Computed values

According to PBE+D3, a neutral Ca vacancy in CaGa2P2 in P6_3/mmc (30-atom cell, μ_i = μ_i(pure element)) has a defect formation enthalpy ΔH_f of 3.68 eV. At the rev-vdW-DF2 level, a neutral interstitial Li atom in ordered W0.5Mo0.5S0.25Se1.75 in Cm (24-atom cell, μ_i = μ_i(pure element)) (remark: doubtful: it includes the strain energy of another functional's geometry) shows a defect formation enthalpy ΔH_f of -0.22 eV. At the PBEsol level, a neutral Al vacancy (site 1 of 2) in ordered Na0.5Li0.5AlSe2 in C222_1 (32-atom cell, μ_i = μ_i(pure element)) shows a defect formation enthalpy ΔH_f of 4.40 eV. According to r²SCAN, a neutral B vacancy in AlB2-type HfB2 in P6/mmm (24-atom cell, Hf-rich) has a defect formation enthalpy ΔH_f of 2.11 eV. According to PBEsol, a neutral O vacancy (site 2 of 3) in Ti3VO8 in Cmmm (24-atom cell, from the pure elements) has a defect formation enthalpy ΔH_f of 4.37 eV. At the PBEsol level, a neutral Se vacancy in rock-salt PbSe in Fm-3m (Se-rich environment, 32 atoms per supercell) shows a defect formation enthalpy ΔH_f of 2.16 eV. According to r2SCAN+rVV10, a neutral Sb vacancy (next to 3 Ga and 1 In) in In2GaSbAs2 in P3m1 (36-atom cell, from the pure elements) (remark: doubtful: it includes the strain energy of another functional's geometry) has a defect formation enthalpy ΔH_f of 2.65 eV. According to PET-OMat-S (machine-learned potential), a neutral N vacancy (site 4 of 4) in Ti3Nb2CN4 in Cm (30-atom cell, μ_i = μ_i(pure element)) has a defect formation enthalpy ΔH_f of 2.25 eV. According to LDA, a neutral Si vacancy in willemite-II Si3N4 in I-43d (N-rich environment, 28 atoms per supercell) has a defect formation enthalpy ΔH_f of 8.20 eV. According to PBE, a neutral Ga vacancy (site 1 of 2) in InGa2N3 in P6_3mc (36-atom cell, μ_i = μ_i(pure element)) has a defect formation enthalpy ΔH_f of 6.46 eV. According to PET-MAD-S 1.6 (machine-learned potential), a neutral Lu vacancy in YLuSe2F2 in R-3m (24-atom cell, μ_i = μ_i(pure element)) has a defect formation enthalpy ΔH_f of 8.47 eV. According to r2SCAN+rVV10, a neutral Ge vacancy (site 5 of 6) in ordered Sn0.25Ge0.75 in P3m1 (Ge-rich environment, 32 atoms per supercell) (remark: doubtful: it includes the strain energy of another functional's geometry) has a defect formation enthalpy ΔH_f of 2.14 eV.